Ba₃Ca₂Ag₃ [Cmcm] was studied in DFT-r2SCAN, where its bulk elastic modulus equals 20 GPa. Within DFT-r2SCAN, Ti₅Sn₂ [C2/m] is found to have a NN Ti–Sn separation of 2.86 Å and a Ti–Ti nearest-neighbor distance of 2.86 Å.